At the r²SCAN+rVV10 level, La5InTe4 in I4/m shows an electrons per atom (filled shells, La 5d) of 2.1, a band centre from the Fermi level (filled shells, La 5d) of -2.66 eV, an electrons per atom (filled shells, La 4f) of 0.2, a band centre from the Fermi level (filled shells, La 4f) of -2.01 eV, an electrons per atom (filled shells, In 5s) of 1.2 and a band centre from the Fermi level (filled shells, In 5s) of -5.12 eV.
According to r²SCAN, Ag5AuZn6 in Immm has a states at the Fermi level of 0.22 per eV per atom.
At the r²SCAN+rVV10 level, Ca3Sb4 in Cmcm shows a resistivity times mean free path along worst axis of 78.0 ×10⁻¹⁶ Ω m².
At the r²SCAN+rVV10 level, Ba3Zn2Bi4 in C2/m shows a states at the Fermi level of 0.44 per eV per atom.
According to r²SCAN+U+rVV10, CuRuI6 in C2/m has a quadrupole coupling size (Ru) of 50.2 MHz and a highest NQR line (Ru) of 15.0 MHz.
At the r²SCAN level, Y3AlO6 in Cmc21 shows a shear modulus of 71.0 GPa, a Young's modulus of 184 GPa, a Poisson ratio of 0.30, a density of 4.96 g/cm³, a hydrostatic bulk modulus of 151 GPa and a universal anisotropy index of 0.33.
At the r²SCAN level, ZrCuSi2 in I4/mmm shows a mean Bader charge (Zr) of 1.50 e, a mean Bader charge (Cu) of -0.29 e and a mean Bader charge (Si) of -0.60 e.
At the r²SCAN level, Li3Y2AlS6 in C2/m shows a formation energy of -1.84 eV/atom.
According to r²SCAN, Bi2(SO4)3 (bismuth sulfate) in C2/c has an elastic constant (C46) of -2.2 GPa.
According to r²SCAN, Ag2PS3 in P212121 has a formation energy of -0.27 eV/atom.
According to r²SCAN, LaYPt4Ge4 in P4mm has a mean Bader charge (La) of 1.64 e, a mean Bader charge (Y) of 1.83 e, a mean Bader charge (Pt) of -1.16 e and a mean Bader charge (Ge) of 0.29 e.
At the r²SCAN+rVV10 level, InHf4S8 in R-3m shows a width of hyperbolic range of 0.59 eV and a mean interband ε2 from 800 to 2500 nm of 0.86.
At the r²SCAN level, SrLa2Au3 in P4/mmm shows a states at Fermi level with spin-orbit coupling of 0.71 per eV per atom.
At the r²SCAN+U level, Cr4WF12 in I4/mmm shows an electrons per atom (filled shells, Cr 3d) of 4.3, a band centre from the valence band top (filled shells, Cr 3d) of -2.00 eV, an electrons per atom (filled shells, W 5d) of 3.3, a band centre from the valence band top (filled shells, W 5d) of -6.05 eV, an electrons per atom (filled shells, F 2p) of 5.6 and a band centre from the valence band top (filled shells, F 2p) of -6.70 eV.
At the r²SCAN level, LaYCu2Ga2 in P-3m1 shows a states at the Fermi level of 0.59 per eV per atom.
At the r²SCAN+U level, Ca2Mn2Si4O11(OH)4·2H2O in C2 shows a quadrupole coupling size (Mn) of 17.1 MHz and a highest NQR line (Mn) of 4.57 MHz.
At the r²SCAN level, Fe2AsS3 in Pm shows a formation energy of -0.41 eV/atom.
At the r²SCAN level, Hf6VAs2 in P-62m (remark: metallic, and in good metals electrons carry most of the heat) shows a bulk over shear modulus of 2.41, a longitudinal sound speed of 4.12 km/s, a transverse sound speed of 2.13 km/s, a mean sound speed of 2.39 km/s, a Debye temperature of 265 K and a minimum lattice thermal conductivity of 0.65 W/(m K).
At the r²SCAN level, Sr2Zn3GaGe4 in P-4m2 shows a mean Bader charge (Sr) of 1.40 e, a mean Bader charge (Zn) of 0.05 e, a mean Bader charge (Ga) of 0.09 e and a mean Bader charge (Ge) of -0.76 e.
At the r²SCAN level, Sr2PaScBi4 in P2/m shows a r2SCAN gap without the coupling of 0.47 eV.
According to r²SCAN+rVV10, Ba3Pd2Sb3 in Cmcm has an interband ε2 (3 eV) of 11 and an interband ε2 (5 eV) of 6.4.
At the r²SCAN level, TiVPt2 in P4/mmm shows a states at Fermi level with spin-orbit coupling of 0.52 per eV per atom and a cohesive energy with spin-orbit coupling of 5.73 eV/atom.
According to r²SCAN, LaNiAg2 in Cmcm has a mean Bader basin volume (La) of 21.9 Å³, a mean Bader basin volume (Ni) of 15.3 Å³ and a mean Bader basin volume (Ag) of 21.4 Å³.
According to r²SCAN+U, La3Co2ScO9 in P-3m1 has a shear modulus of 119 GPa, a Young's modulus of 297 GPa, a Poisson ratio of 0.25, a density of 6.92 g/cm³, a hydrostatic bulk modulus of 194 GPa and a universal anisotropy index of 0.24.
According to r²SCAN, Ti2VAl in Cmcm has a Curie temperature of 653 K, a mean field temperature of 788 K, a Curie Weiss temperature of 788 K and a magnon bandwidth of 309 meV.
According to r²SCAN, Sr2PdAl3 in R-3m has a volume of 22.3 Å³/atom.
According to r²SCAN, MgHfCo4 in F-43m has a states at the Fermi level per eV per atom of its element (Hf 5d) of 0.56 and a states at the Fermi level per eV per atom of its element (Co 3d) of 1.48.
According to r²SCAN, Ca3Au4Si2 in C2/m has an elastic constant (C46) of 1.0 GPa.
At the r²SCAN level, Ga7Sn in I4/mmm shows a volume of 19.3 Å³/atom.
At the r²SCAN level, Sc4MgNi5 in P4/mmm shows a resistivity times mean free path along worst axis of 12.2 ×10⁻¹⁶ Ω m².
At the r²SCAN level, CaFeRuAs2 in I-4m2 shows a mean Bader charge (Ca) of 1.45 e, a mean Bader charge (Fe) of 0.53 e, a mean Bader charge (Ru) of -0.32 e and a mean Bader charge (As) of -0.83 e.
At the r²SCAN level, LaCu3Rh4O12 in Im-3 shows a computed band gap of 0.05 eV.